Computed values

According to r²SCAN+rVV10, the etch step (*O)SiF3 + PF5(g) → *OPF4 + SiF4(g) (PF5 breaking the last Si-O back bond; once the site has reacted with 1 HF) on SiO2(0001) (α-quartz, 9.7 geminal SiOH/nm²) (A_cell = 1.44 nm²) (remark: this method missed its lab check on barriers; the saddle covers only part of the step) has an activation barrier (from the adsorbed state) of 2.91 eV and a transition-state energy (relative to the separated reactants) of 2.57 eV.
At the HSE06-D3(BJ)//r²SCAN+rVV10 with a CCSD(T) cluster correction level, the etch step (*Si)3Si(CH3) + HF(g) + H2O(g) → (*Si)2SiF(CH3) + *SiH + H2O(g) (HF breaking the Si-Si back bond, with H2O as the proton's relay) on CH3-Si(111) (every atop Si site bearing one CH3) (A_cell = 1.15 nm²) (remark: r2SCAN+rVV10 missed its lab check on barriers) shows an activation barrier (from the adsorbed state) of 3.57 eV, a transition-state energy (relative to the separated reactants) of 3.01 eV and a reverse barrier (from the adsorbed products) of 2.97 eV.